## BiCrO3 (Pnma)
r2SCAN+U results
remark: without scattering by spins
κL along a at 300 K (BTE, r2SCAN+U): 2.00 W/m-K
lattice thermal conductivity along the b axis at 300 K (BTE, r2SCAN+U): 1.83 W/m-K
c-axis lattice thermal conductivity at 300 K from the Boltzmann transport equation with r2SCAN+U: 1.76 W/m-K
maximum directional κL at 300 K from the r2SCAN+U phonon Boltzmann transport equation: 2.00 W/m-K
average lattice thermal conductivity of the isotopically pure crystal at 300 K (BTE, r2SCAN+U): 1.87 W/m-K

## Na4Ni5O10 (P-1, triclinic)
r2SCAN+U results
remark: without scattering by spins
κL along a at 300 K (BTE, r2SCAN+U): 9.74 W/m-K
lattice thermal conductivity along the b axis at 300 K (BTE, r2SCAN+U): 6.13 W/m-K
c-axis lattice thermal conductivity at 300 K from the Boltzmann transport equation with r2SCAN+U: 7.20 W/m-K
maximum directional κL at 300 K from the r2SCAN+U phonon Boltzmann transport equation: 10.77 W/m-K
average lattice thermal conductivity of the isotopically pure crystal at 300 K (BTE, r2SCAN+U): 8.45 W/m-K

## SrCaCr(PO4)2 (P-1, triclinic)
r2SCAN+U results
remark: without scattering by spins
κL along a at 300 K (BTE, r2SCAN+U): 1.98 W/m-K
lattice thermal conductivity along the b axis at 300 K (BTE, r2SCAN+U): 1.98 W/m-K
c-axis lattice thermal conductivity at 300 K from the Boltzmann transport equation with r2SCAN+U: 2.08 W/m-K
maximum directional κL at 300 K from the r2SCAN+U phonon Boltzmann transport equation: 2.43 W/m-K
average lattice thermal conductivity of the isotopically pure crystal at 300 K (BTE, r2SCAN+U): 2.05 W/m-K

## CuZn2V2O8 (P-1, triclinic)
r2SCAN+U results
remark: without scattering by spins
κL along a at 300 K (BTE, r2SCAN+U): 6.97 W/m-K
lattice thermal conductivity along the b axis at 300 K (BTE, r2SCAN+U): 5.96 W/m-K
c-axis lattice thermal conductivity at 300 K from the Boltzmann transport equation with r2SCAN+U: 4.57 W/m-K
maximum directional κL at 300 K from the r2SCAN+U phonon Boltzmann transport equation: 7.49 W/m-K
average lattice thermal conductivity of the isotopically pure crystal at 300 K (BTE, r2SCAN+U): 5.82 W/m-K

## Fe2Ga2Sb2O9 (Pbam, orthorhombic)
r2SCAN+U results
remark: without scattering by spins
κL along a at 300 K (BTE, r2SCAN+U): 3.61 W/m-K
lattice thermal conductivity along the b axis at 300 K (BTE, r2SCAN+U): 3.81 W/m-K
c-axis lattice thermal conductivity at 300 K from the Boltzmann transport equation with r2SCAN+U: 4.59 W/m-K
maximum directional κL at 300 K from the r2SCAN+U phonon Boltzmann transport equation: 4.59 W/m-K
average lattice thermal conductivity of the isotopically pure crystal at 300 K (BTE, r2SCAN+U): 4.03 W/m-K

## Cu11Ta6O26 (P-1, triclinic)
r2SCAN+U results
remark: without scattering by spins
κL along a at 300 K (BTE, r2SCAN+U): 2.73 W/m-K
lattice thermal conductivity along the b axis at 300 K (BTE, r2SCAN+U): 2.21 W/m-K
c-axis lattice thermal conductivity at 300 K from the Boltzmann transport equation with r2SCAN+U: 2.96 W/m-K
maximum directional κL at 300 K from the r2SCAN+U phonon Boltzmann transport equation: 3.00 W/m-K
average lattice thermal conductivity of the isotopically pure crystal at 300 K (BTE, r2SCAN+U): 2.61 W/m-K

## Zn2Mo3O8 (P63mc)
r2SCAN+U results
κL along a at 300 K (BTE, r2SCAN+U): 11.36 W/m-K
lattice thermal conductivity along the b axis at 300 K (BTE, r2SCAN+U): 11.36 W/m-K
c-axis lattice thermal conductivity at 300 K from the Boltzmann transport equation with r2SCAN+U: 7.12 W/m-K
maximum directional κL at 300 K from the r2SCAN+U phonon Boltzmann transport equation: 11.36 W/m-K
mean free path at which the normalized cumulative κph reaches 0.5 at 300 K in r²SCAN+U BTE calculations: 72.6 nm
average lattice thermal conductivity of the isotopically pure crystal at 300 K (BTE, r2SCAN+U): 10.17 W/m-K

## Zn2Cr5(PO4)6 (P-1, triclinic)
r2SCAN+U results
remark: without scattering by spins
κL along a at 300 K (BTE, r2SCAN+U): 5.29 W/m-K
lattice thermal conductivity along the b axis at 300 K (BTE, r2SCAN+U): 4.99 W/m-K
c-axis lattice thermal conductivity at 300 K from the Boltzmann transport equation with r2SCAN+U: 4.75 W/m-K
maximum directional κL at 300 K from the r2SCAN+U phonon Boltzmann transport equation: 5.35 W/m-K
average lattice thermal conductivity of the isotopically pure crystal at 300 K (BTE, r2SCAN+U): 5.04 W/m-K

## Zn2Ti3O8 (P63mc)
r2SCAN+U results
κL along a at 300 K (BTE, r2SCAN+U): 4.40 W/m-K
lattice thermal conductivity along the b axis at 300 K (BTE, r2SCAN+U): 4.40 W/m-K
c-axis lattice thermal conductivity at 300 K from the Boltzmann transport equation with r2SCAN+U: 3.08 W/m-K
maximum directional κL at 300 K from the r2SCAN+U phonon Boltzmann transport equation: 4.40 W/m-K
mean free path at which the normalized cumulative κph reaches 0.5 at 300 K in r²SCAN+U BTE calculations: 22.5 nm
average lattice thermal conductivity of the isotopically pure crystal at 300 K (BTE, r2SCAN+U): 4.00 W/m-K

## CuGeO3 (R-3, rhombohedral)
r2SCAN+U results
remark: without scattering by spins
κL along a at 300 K (BTE, r2SCAN+U): 3.04 W/m-K
lattice thermal conductivity along the b axis at 300 K (BTE, r2SCAN+U): 3.04 W/m-K
c-axis lattice thermal conductivity at 300 K from the Boltzmann transport equation with r2SCAN+U: 3.81 W/m-K
maximum directional κL at 300 K from the r2SCAN+U phonon Boltzmann transport equation: 3.81 W/m-K
average lattice thermal conductivity of the isotopically pure crystal at 300 K (BTE, r2SCAN+U): 3.32 W/m-K

## Y2MnFeO6 (P2_1/c, monoclinic)
r2SCAN+U results
remark: without scattering by spins
κL along a at 300 K (BTE, r2SCAN+U): 4.31 W/m-K
lattice thermal conductivity along the b axis at 300 K (BTE, r2SCAN+U): 3.55 W/m-K
c-axis lattice thermal conductivity at 300 K from the Boltzmann transport equation with r2SCAN+U: 5.14 W/m-K
maximum directional κL at 300 K from the r2SCAN+U phonon Boltzmann transport equation: 5.24 W/m-K
average lattice thermal conductivity of the isotopically pure crystal at 300 K (BTE, r2SCAN+U): 4.34 W/m-K

## VWO5 (P4/n, tetragonal)
r2SCAN+U+rVV10 results
remark: without scattering by spins
κL along a at 300 K (BTE, r2SCAN+U): 6.58 W/m-K
lattice thermal conductivity along the b axis at 300 K (BTE, r2SCAN+U): 6.58 W/m-K
c-axis lattice thermal conductivity at 300 K from the Boltzmann transport equation with r2SCAN+U: 2.51 W/m-K
average lattice thermal conductivity of the isotopically pure crystal at 300 K (BTE, r2SCAN+U): 5.25 W/m-K
lattice thermal conductivity along the most conductive direction at 300 K (dispersion-corrected r2SCAN+U): 6.58 W/m-K